r2SCAN on HSE06 geometries gives a substitutional Cl impurity at the O site (ClO) in C-type Y2O3 (charge 0, spin 1/2, about C1 symmetry, nucleus: Y with 6 O at 2.27 to 2.34 Å, 3.62 Å from the atom with the most spin) (remark: hardly checked against measurements for such a metal; the orbital term is left out, and may be large; the isotropic part lacks core polarization) a ⁸⁹Y isotropic hyperfine coupling constant of -20.6 MHz and a ⁸⁹Y dipolar hyperfine coupling constant T (A∥ = A_iso + 2T) of -1.33 MHz.